First-principles data

Compound & Space group & System & Theory & Remark & Result & observed \\
\hline
HfZrTiS6 & R3 & sheet, 2 layers & r2SCAN+D3(BJ) & - & m$_{h}$* (harmonic average over directions) 0.247 m0 & - \\
ordered BaZr$_{0.5}$Ti$_{0.5}$O$_{3}$ & Fm-3m, no. 225 & Nb substitutional on Ti, site fraction 1/4 & r2SCAN+D3(BJ) & doubtful & net magnetic moment of the simulation cell (spin only) 0.333 μ_B; largest local spin magnetic moment μ$_{spin}$ 0.064 μ_B & - \\
theta-aluminium oxide & - & (001) surface, thickness t = 16.4 Å & rigid-ion Morse (force field) & - & surface energy σ 2.47 J/m2 & Al2O3 (phase not stated): mean surface energy 0.9 J/m² \\
Zn4CdS4Se & Cm & - & DFT (PBEsol) & - & m$_{h}$* (harmonic average over directions) 0.326 m0; mixing enthalpy with respect to Imm2 Cd$_{5}$S$_{4}$Se and Imm2 Zn$_{5}$S$_{4}$Se 7.764 meV per atom & - \\
ruthenium oxide & - & (100) slab, t ≈ 11 Å, outermost O atoms replaced with S & DFT (PBEsol) & - & DOS near E$_{F}$ (about ±0.2 eV) 0.542 states/eV per atom & - \\
CoCu3 & R-3m & (11-20) surface, 7.5 Å film & MACE-MPA-0 (machine-learned potential) & - & surface energy σ 1.71 J/m2 & - \\
WSSe & P-3m1, no. 164 & 2D sheet, 3 monolayers & PBE+D3(BJ) & - & ⟨d$_{NN}$⟩ 2.454 Å; out-of-plane distance between the outermost atoms 15.76 Å; mean interlayer distance 6.248 Å & - \\
CdCoAs & P4/nmm, no. 129 & - & DFT (PBEsol) & - & transverse acoustic velocity v$_{T}$ in polycrystalline form 2.087 km/s; Debye characteristic temperature from elastic data 276.5 K & - \\
Ga$_{2}$Au & Fm-3m, no. 225 & - & DFT (PBE) & - & compression modulus 70 GPa & - \\
SnGaCo$_{3}$S$_{2}$ & R-3m, no. 166 & Pb substitutional on Ga, site fraction 1/4 & SevenNet-l3i5+D3(BJ) (machine-learned potential) & - & substitution energy E$_{sub}$ 0.26 eV & - \\
Ca2GeO10SiSn2 & C2 & - & SevenNet-0 (machine-learned potential) & - & highest Γ-point phonon frequency of the simulation cell 866.3 1/cm; mixing enthalpy with respect to C2/c CaSnSiO$_{5}$ and C2/c CaSnGeO$_{5}$ 2.562 meV per atom & - \\
ordered Mg$_{0.25}$Cd$_{0.75}$O & Cm, no. 8 & - & HSE06 hybrid DFT & - & computed VBM–CBM gap 1.67 eV & - \\
AlGa$_{2}$Sb$_{3}$ & P3m1, no. 156 & (11-20) surface, thickness t = 4.4 Å & HSE06@PBE & - & valence band maximum below the vacuum level 5.24 eV & - \\
xenotime YPO4 & I41/amd & (110) surface, 9.7 Å film & r2SCAN+rVV10 & - & valence band maximum below the vacuum level 7.66 eV & - \\
AlTlPAs & P3m1, no. 156 & (11-20) surface, thickness t = 8.2 Å & DFT (PBEsol) & - & surface energy σ 0.43 J/m2 & - \\
anhydrous sodium sulfate-V & - & (010) surface, thickness t = 7.1 Å & DFT-LDA & - & computed min. direct gap 4.421 eV & - \\
gallium(II) selenide & - & 2D sheet & HSE06 hybrid DFT & - & conduction band minimum below the vacuum level 3.22 eV & - \\
Hf4Ti4C5 & C2/m & - & SevenNet-l3i5 (machine-learned potential) & - & compression modulus 166 GPa & - \\
AlIn$_{2}$As$_{2}$Sb & P3m1, no. 156 & (11-20) surface, thickness t = 8.6 Å & DFT (PBEsol) & - & valence band maximum below the vacuum level 4.95 eV & - \\
ordered Cs$_{0.75}$Rb$_{0.25}$H & Pm-3m, no. 221 & - & PBE+D3 & - & m$_{h}$* (harmonic average over directions) 0.664 m0; G$_{H}$ 6.92 GPa; VRH Young's modulus 16.60 GPa; highest Γ-point phonon frequency of the simulation cell 509.7 1/cm; mixing enthalpy with respect to Fm-3m RbH and Fm-3m CsH 8.158 meV per atom & - \\
Cd2HF3 & Pn-3m & - & PBE+D3 & - & computed VBM–CBM gap 2.81 eV & - \\
InZnScO$_{4}$ & R3m, no. 160 & (11-20) surface, thickness t = 8.5 Å & DFT (PBE) & - & conduction band minimum below the vacuum level 3.14 eV & - \\
MoSSe & Cm & - & r2SCAN+D3(BJ) & - & m$_{h}$* (harmonic average over directions) 0.820 m0 & - \\
Os$_{4}$Cs$_{2}$O$_{11}$N & P1, no. 1 & well-separated dopants & r2SCAN meta-GGA & - & DOS near E$_{F}$ (about ±0.4 eV) 0.515 states/eV per atom; pair interaction energy (negative = attractive) 0.156 eV & - \\
B-type scandium(III) oxide & C2/m, no. 12 & F substitutional on O (site 2 of 5), site fraction 1/18 & DFT (PBE) & - & substitution energy E$_{sub}$ 0.64 eV & - \\
Al3In2BN6 & P1 & - & PBE+D3(BJ) & - & m$_{h}$* (harmonic average over directions) 1.825 m0 & - \\
trisilver tetroxide & P2$_{1}$/c, no. 14 & neutral vacant Ag site (site 2 of 2), simulation box of 28 atoms & DFT (PBEsol) & - & mean radial displacement of the defect's first coordination shell (positive outward) 0.211 Å; maximum displacement of a host atom from its unrelaxed position 0.320 Å & - \\
ilmenite-type magnesium metagermanate & R-3, no. 148 & (0001) surface, thickness t = 9.3 Å & DFT (PBE) & - & conduction band minimum below the vacuum level 2.14 eV & - \\
ordered In$_{0.2}$Ga$_{0.4}$Al$_{0.4}$As & Cm, no. 8 & Si substitutional on Ga (site 1 of 2), site fraction 1/6 & DFT (PBE) & - & computed occupied-unoccupied gap 0.000 eV & - \\
WTiO4 & Pmma & - & DFT (PBEsol) & - & DOS near E$_{F}$ (about ±0.4 eV) 0.346 states/eV per atom & - \\
InGaN2 & R3m & neutral N vacancy (next to 3 Ga and 1 In), 28-atom cell, from the pure elements & revPBE & doubtful: it includes the strain energy of another functional's geometry & E$_{f}$ 2.07 eV & - \\
PdTa2N3Br3 & Cm & - & DFT-LDA & - & computed maximum bandgap in the neighbourhood of the Fermi energy 0.469 eV; computed occupied-unoccupied gap 0.469 eV & - \\